crystal & symmetry & case & functional & remark & result \\
\hline
monoclinic HfO2 & P21/c, no. 14 & Al incorporated on the Hf sublattice neighboring Li at an interstitial site, lowest-energy configuration for each charge state & HSE06 & not checked against measurements & transition level ε(+1/0) measured from the VBM 0.64 eV; pressure coefficient of ε(+1/0) − E_V -12 meV/GPa; pressure coefficient of E_C − ε(+1/0) 12 meV/GPa \\
S adsorbed on free-standing single-layer h-BN & - & - & r²SCAN+rVV10 & such values missed their lab check & transition level ε(0/-1) measured from the VBM 3.06 eV; (0/-1) transition level referenced to vacuum -2.98 eV \\
InN (indium nitride) & - & Ni incorporated on the In sublattice & HSE06 & an unsure finite-size correction; less sure for a partly filled d or f shell; a charge may not be stable; this method missed its lab check & transition level ε(+3/0) measured from the VBM 0.18 eV; transition level ε(+3/0) measured down from the CBM 0.50 eV \\
InGaZnO4 & P2/m & Al on Zn's site next to N on O's site, with its cations ordered, in its lowest form at each charge & DD-r²SCAN & its two charges lie on unlike sites or axes; not checked against measurements & transition level ε(+1/0) measured from the VBM 2.03 eV; pressure coefficient of ε(+1/0) − E_V -22 meV/GPa; pressure coefficient of E_C − ε(+1/0) 45 meV/GPa \\
B-Nb2O5 & - & S incorporated on the O sublattice, 8f Wyckoff site, 2 Nb neighbours, mean distance 1.94 Å & r²SCAN with HSE06 band edges & the host's gap is unsure & transition level ε(+4/0) measured from the VBM 2.55 eV; transition level ε(+4/0) measured down from the CBM 1.52 eV \\
4H-SiC & P63mc, no. 186 & Cd incorporated on the Si sublattice, lowest-energy configuration for each charge state & DD-r²SCAN & not checked against measurements & transition level ε(0/-1) measured from the VBM 1.20 eV; pressure coefficient of ε(0/-1) − E_V 4 meV/GPa; pressure coefficient of E_C − ε(0/-1) -1 meV/GPa \\
B-Ta2O5 & C2/c, no. 15 & Rh incorporated on the Ta sublattice & DD-RSH-CAM & less sure for a partly filled d or f shell; a charge may not be stable & transition level ε(+2/+1) measured from the VBM 1.52 eV; transition level ε(+2/+1) measured down from the CBM 4.14 eV \\
In on Sn's site beside a vacancy of S in free-standing monolayer 1T-SnS2 & - & - & rev-vdW-DF2 & such values missed their lab check & transition level ε(+1/0) measured from the VBM 1.09 eV; transition level ε(+1/0) measured down from the CBM 0.40 eV; (+1/0) transition level referenced to vacuum -5.86 eV; transition level ε(0/-1) measured from the VBM 1.43 eV; transition level ε(0/-1) measured down from the CBM 0.05 eV; (0/-1) transition level referenced to vacuum -5.51 eV \\
Sc substituting for Mo in free-standing monolayer 2H-MoS2 & - & - & rev-vdW-DF2 & such values missed their lab check & transition level ε(-1/-2) measured from the VBM 1.84 eV; transition level ε(-1/-2) measured down from the CBM -0.11 eV; (-1/-2) transition level referenced to vacuum -4.32 eV \\
MgZnO2 (magnesium zinc oxide) & Pmc21, no. 26 & Sc incorporated on the Mg sublattice, ordered phase of the alloy & r²SCAN with HSE06 band edges + a hydrogenic model with r²SCAN's band mass & less sure for a partly filled d or f shell; the host's gap may be too narrow; this method missed its lab check & transition level ε(+1/0) measured from the VBM 3.78 eV; transition level ε(+1/0) measured down from the CBM 0.08 eV \\
Se vacancy filled by CH3 in a freestanding 2H-WSe2 monolayer & - & - & r²SCAN+rVV10 & the same atoms are lower as another defect; such values missed their lab check & transition level ε(+1/0) measured from the VBM 1.01 eV; transition level ε(+1/0) measured down from the CBM 0.69 eV; (+1/0) transition level referenced to vacuum -4.33 eV; transition level ε(0/-1) measured from the VBM 1.61 eV; transition level ε(0/-1) measured down from the CBM 0.09 eV; (0/-1) transition level referenced to vacuum -3.74 eV \\
AlN (aluminum nitride) & - & C at an interstitial site, total spin moment of 1 μB in the +1 charge state and 2 μB in the 0 charge state & DD-r²SCAN & the spin is unsure & transition level ε(+1/0) measured from the VBM 3.23 eV; transition level ε(+1/0) measured down from the CBM 3.41 eV \\
hexagonal La2O3 & P-3m1 & Al on La's site, net spin 1 μB at charge +1 and 0 μB at charge 0 & r2SCAN & the host itself traps this carrier about as well; this method missed its lab check & transition level ε(+1/0) measured from the VBM 0.09 eV; transition level ε(+1/0) measured down from the CBM 4.14 eV \\
Ti_Zr in free-standing monolayer 1T-ZrS2 & - & - & HSE06 & the defect holds the carrier little better than the perfect sheet does; no stable state was found at the charge between them; a charge is only barely stable; such values missed their lab check & transition level ε(+2/0) measured from the VBM 0.10 eV; transition level ε(+2/0) measured down from the CBM 1.95 eV; (+2/0) transition level referenced to vacuum -7.01 eV \\
2H-MoSe2 & P63/mmc, no. 194 & Y incorporated on the Mo sublattice & HSE06 & the carriers may be the host's own; not checked against measurements & transition level ε(0/-1) measured from the VBM 0.29 eV; transition level ε(0/-1) measured down from the CBM 1.12 eV; transition level ε(-1/-2) measured from the VBM 0.77 eV; transition level ε(-1/-2) measured down from the CBM 0.65 eV \\
Zn at the Ge site of monolayer GeSe in its puckered, phosphorene-type phase (free-standing) & - & - & r²SCAN+rVV10 & such values missed their lab check & transition level ε(0/-1) measured from the VBM 1.62 eV; transition level ε(0/-1) measured down from the CBM -0.01 eV; (0/-1) transition level referenced to vacuum -3.37 eV \\
CuAu-ordered GaAlAs2 & P-4m2, no. 115 & Sb incorporated on the Al sublattice, ordered phase of the alloy & DD-RSH-CAM & a charge may not be stable & transition level ε(0/-1) measured from the VBM 2.00 eV; transition level ε(0/-1) measured down from the CBM 0.03 eV \\
α-Al2O3 & R-3c & Ca on Al's site, net spin 1 μB at charge 0 and 0 μB at charge -1 & r2SCAN & this method missed its lab check & transition level ε(0/-1) measured from the VBM 0.42 eV; transition level ε(0/-1) measured down from the CBM 6.73 eV \\
ZnO (zinc oxide) & - & Pt incorporated on the Zn sublattice & DD-RSH-CAM & spin-orbit coupling matters here, and is left out; less sure for a partly filled d or f shell; the host's gap may be too wide & transition level ε(0/-1) measured from the VBM 3.51 eV; transition level ε(0/-1) measured down from the CBM 0.43 eV \\
an adatom of H on free-standing monolayer SnO & - & - & r²SCAN+rVV10 + spin-orbit coupling & one charge is never the lowest in HSE06 (negative U); such values missed their lab check & transition level ε(+1/0) measured from the VBM 1.90 eV; transition level ε(+1/0) measured down from the CBM 1.50 eV; (+1/0) transition level referenced to vacuum -3.96 eV; transition level ε(0/-1) measured from the VBM 1.63 eV; transition level ε(0/-1) measured down from the CBM 1.78 eV; (0/-1) transition level referenced to vacuum -4.23 eV \\
cubic Y2O3 & - & Si at an interstitial site & DD-RSH-CAM & a lower state may be missing; a charge may not be stable; the host's gap may be too wide; this method missed its lab check & transition level ε(+4/+3) measured from the VBM 4.85 eV; transition level ε(+4/+3) measured down from the CBM 2.23 eV; transition level ε(+3/+2) measured from the VBM 4.90 eV; transition level ε(+3/+2) measured down from the CBM 2.18 eV \\
HfZrO4 (hafnium zirconium oxide) & Cmmm, no. 65 & Pb incorporated on the Hf sublattice & r²SCAN with HSE06 band edges & spin-orbit coupling matters here, and is left out; the host's gap may be too narrow & transition level ε(0/-2) measured from the VBM 2.81 eV; transition level ε(0/-2) measured down from the CBM 2.49 eV \\
rhombohedral Sb2Te3 & - & C incorporated on the Te sublattice, at the 6c position, 3 × Sb at ⟨d⟩ = 3.00 Å & HSE06 + a hydrogenic model with r²SCAN's band mass & an unsure finite-size correction; spin-orbit coupling matters here, and is left out; this method missed its lab check & transition level ε(0/-1) measured from the VBM 0.00 eV; transition level ε(0/-1) measured down from the CBM 0.43 eV; transition level ε(-1/-2) measured from the VBM 0.00 eV; transition level ε(-1/-2) measured down from the CBM 0.43 eV \\
Si2ON2 & Cmc21, no. 36 & As at an interstitial site & DD-RSH-CAM & a lower state may be missing; the host's gap may be too wide; this method missed its lab check & transition level ε(0/-1) measured from the VBM 5.11 eV; transition level ε(0/-1) measured down from the CBM 2.99 eV; transition level ε(-1/-3) measured from the VBM 5.82 eV; transition level ε(-1/-3) measured down from the CBM 2.29 eV \\